Simulation summary

| crystal | space group | case | observed | theory | remark | result |
|---|---|---|---|---|---|---|
| CoNi7Si4 | P-3m1 | - | - | PET-OMat-S (machine-learned potential) | - | mean atomic volume 10.9 Å^3/atom |
| HfGe2SiO8 | Pmmm | - | - | PBE | - | lowest zone-center optical phonon frequency (negative if imaginary) 88.80 cm-1 |
| NiFI | - | ultrathin sheet | - | PBEsol | - | electronic DOS in a window of about ±0.2 eV centered on the Fermi energy 0.436 states/eV per atom; degree of spin polarisation around EF -33.86 %; maximum spin magnetic moment on a single atom 1.270 μB |
| ScInN2 | R-3m | (0001) biaxial strain, ε = -1% | - | LDA | - | computed smallest direct gap 2.608 eV |
| GeSi2N4 | R3m | uniaxial strain ε = +1.5% along [0001] | - | LDA | - | computed band gap 2.28 eV |
| HfSi3O8 | Pmm2 | - | - | HSE06 | - | computed smallest direct gap 5.230 eV |
| TiN | - | - | bulk modulus 318 GPa (rock-salt) | r²SCAN | - | bulk modulus K 297 GPa |
| AgCuSnSe3 | Cm | uniaxial strain ε = +1.5% along [100] | - | LDA | - | computed band gap 0.00 eV |
| Y2Ti2O5S2 | I4/mmm | pressurized to 8 GPa | - | PBEsol | doubtful | static dielectric constant κ 25.4 |
| InAlP2 | P-4m2 | - | - | PET-OMat-S (machine-learned potential) | - | formation enthalpy -0.42 eV atom⁻¹ |
| Cs2PdF6 | Fm-3m | uniaxial strain ε = -1% along [111] | - | WC | - | CBM effective mass 3.78 m_0 |
| Y2MgSe4 spinel | - | - | - | PET-OMAD-S (machine-learned potential) | - | formation enthalpy -1.70 eV atom⁻¹ |
| wurtzite SnC | P6_3mc | - | - | revTPSS | - | computed band gap 0.73 eV |
| Ge3Sn3N8 | P-6 | - | - | rSCAN | doubtful | reciprocal of the direction-averaged inverse hole effective mass 1.961 m_0 |
| Mn2Ag4GaSn | R-3m | - | - | SCAN | doubtful: it includes the strain energy of another functional's geometry | formation enthalpy 0.05 eV atom⁻¹ |
| TiTaHfAl9 | Fmm2 | - | - | PBE | - | density 5.485 g/cc; mean nearest-neighbor separation 2.720 Å; unit-cell parameter a 5.484 Å; cell parameter along the b axis 8.719 Å; unit-cell edge length c 16.46 Å; average nearest-neighbor distance at the 12-coordinate Hf site 2.873 Å |